DFT results

Formula; Space group; Method; Result
CuAuZn2; I4/mmm; r²SCAN; E_form -0.17 eV/atom
RbRhNpS3; P21/m; r2SCAN+rVV10; calculated E_g^SOC 0.00 eV
monoclinic rubidium neptunium plutonium sulfide (Rb₃NpPu₂S₆); C2/m, No. 12; r2SCAN+rVV10; "calculated E_g^dir 0.53 eV; calculated E_g^SOC 0.51 eV"
orthorhombic intermetallic MgPtCuAu; Pmmm, No. 47; r²SCAN; "ħω_p (intraband, unscreened) 5.72 eV; lowest bare plasma energy over all polarisations 4.78 eV; −ε′/ε″ (633 nm) 0.43; solar-weighted absorptance of an optically thick sample 33 %; VLT (10 nm film) 24 %; hyperbolic bandwidth 0.00 eV"
monoclinic intermetallic Ba₃Pt₃Ga; C2/m, No. 12; r²SCAN; volume 28.4 Å³/atom
rhombohedral lithium calcium lead chloride (Li₂CaPbCl₆); R3, No. 146; HSE06; "calculated E_g^dir 5.15 eV; calculated E_g^SOC 4.53 eV; calculated smallest same-k valence-to-conduction gap with SOC 4.53 eV"
monoclinic platinum iridium oxide (Pt₂IrO₆); C2/m, No. 12; r2SCAN+rVV10; "occupation n_5d per Pt atom 7.6; centroid of the occupied Pt 5d PDOS (E_VBM = 0) -3.95 eV; occupation n_5d per Ir atom 6.7; centroid of the occupied Ir 5d PDOS (E_VBM = 0) -2.99 eV; occupation n_2p per O atom 4.8; centroid of the occupied O 2p PDOS (E_VBM = 0) -4.56 eV"
orthorhombic H4 I1 Na1; Immm, No. 71; r2SCAN+rVV10; volume 20.6 Å³/atom